Calculated properties

Task: estimate the harmonic transition-state theory on optB88-vdW//rev-vdW-DF2 result for the reaction POF3* → PF2O* + F* on Rh(100) (remark: the same calculation in rev-vdW-DF2 missed its lab check on barriers).
Answer: decadic logarithm of the forward rate coefficient in s⁻¹ at 200 °C 11.1, decadic logarithm of the forward rate coefficient in s⁻¹ at 300 °C 11.4, decadic logarithm of the forward rate coefficient in s⁻¹ at 400 °C 11.7, log10 of the reverse rate constant in s⁻¹ at 300 °C, per site at unit coverages 4.2 and reactive sticking coefficient at 300 °C (log10) 0.0

Q: What does harmonic transition-state theory on optB88-vdW//rev-vdW-DF2 give for the conversion of adsorbed Ru(acac)2(CO)2 into adsorbed Ru(acac)2(CO) plus adsorbed CO on Ru(10-15) covered beforehand with 5.9 Al per nm² (1.69 nm² cell, acac: acetylacetonate) (remark: the same calculation in rev-vdW-DF2 missed its lab check on clean surfaces' barriers; may be too fast, as any rise to the separated fragments isn't counted)?
A: The decadic logarithm of the forward rate coefficient in s⁻¹ at 200 °C is 2.1, the decadic logarithm of the forward rate coefficient in s⁻¹ at 300 °C is 4.0, the decadic logarithm of the forward rate coefficient in s⁻¹ at 400 °C is 5.3 and the reactive sticking coefficient at 300 °C (log10) is 0.0.

Task: estimate the harmonic transition-state theory on rev-vdW-DF2 result for the reaction Cu(P(CH3)3)(Cp)* → Cu(cyclo[CCHCHCHCH])(P(CH3)3)* + H* on Al-terminated θ-CuAl2(001) precovered with 21.9 Cu per nm² (A = 1.83 nm²) (remark: this method missed its lab check on clean surfaces' barriers; an adsorbate's ring lies on the surface, and has nearly left its metal; it may split as it lands; the layer has a lower arrangement that the search missed; the surface itself rearranges; the layer is metastable; may be too fast, as any rise to the separated fragments isn't counted).
Answer: decadic logarithm of the forward rate coefficient in s⁻¹ at 200 °C 0.3, decadic logarithm of the forward rate coefficient in s⁻¹ at 300 °C 2.5 and decadic logarithm of the forward rate coefficient in s⁻¹ at 400 °C 4.0

Q: What does harmonic transition-state theory on RPBE//rev-vdW-DF2 give for the NiSi(010) surface step CH3N(CH3)CHC(CH2)O(ad) → CH3N(CH2)CHC(CH2)O(ad) + H(ad) (Ni/Si-terminated, cell edges b < a < c)?
A: The decadic logarithm of the forward rate coefficient in s⁻¹ at 200 °C is 2.6, the decadic logarithm of the forward rate coefficient in s⁻¹ at 300 °C is 4.6, the decadic logarithm of the forward rate coefficient in s⁻¹ at 400 °C is 6.0 and the log10 of the reverse rate constant in s⁻¹ at 300 °C, per site at unit coverages is 0.3.

Task: estimate the harmonic transition-state theory on rev-vdW-DF2 result for the reaction Ir(C2H4)2(acac)* → Ir(CH3C(O)CC(CH3)O)(C2H4)2* + H* on Ir(111) precovered with 5.6 NH per nm² (1.61 nm² cell, acac: acetylacetonate) (remark: this method missed its lab check on clean surfaces' barriers; the layer has a lower arrangement that the search missed; the layer rearranges into a higher form than its reference, and a lower one may exist; the search may have missed a lower arrangement of the layer; may be too fast, as any rise to the separated fragments isn't counted).
Answer: decadic logarithm of the forward rate coefficient in s⁻¹ at 200 °C 2.7, decadic logarithm of the forward rate coefficient in s⁻¹ at 300 °C 4.7, decadic logarithm of the forward rate coefficient in s⁻¹ at 400 °C 6.1 and log10 of the probability of reaction per impinging gas molecule at 300 °C, provided the layer does not block it -4.4

Task: estimate the harmonic transition-state theory on optB88-vdW//rev-vdW-DF2 result for the loss of one H atom from adsorbed (CH3)3CNH2 to the Mo(110) surface, leaving (CH3)3CNH* and H*, at a C6H6 precoverage of 1.7 per nm² (A = 1.75 nm²) (remark: the same calculation in rev-vdW-DF2 missed its lab check on clean surfaces' barriers; may be too fast, as any rise to the separated fragments isn't counted).
Answer: decadic logarithm of the forward rate coefficient in s⁻¹ at 200 °C 5.9, decadic logarithm of the forward rate coefficient in s⁻¹ at 300 °C 7.1 and decadic logarithm of the forward rate coefficient in s⁻¹ at 400 °C 7.9

Task: estimate the harmonic transition-state theory on rev-vdW-DF2 result for the reaction Al(N(CH3)2)2(CH3)* → Al(N(CH3)2)(CH3)* + N(CH3)2* on Al-terminated D023-ZrAl3(110) (remark: this method missed its lab check on barriers).
Answer: decadic logarithm of the forward rate coefficient in s⁻¹ at 200 °C 7.2, decadic logarithm of the forward rate coefficient in s⁻¹ at 300 °C 8.3, decadic logarithm of the forward rate coefficient in s⁻¹ at 400 °C 9.1, log10 of the reverse rate constant in s⁻¹ at 300 °C, per site at unit coverages 3.6 and reactive sticking coefficient at 300 °C (log10) 0.0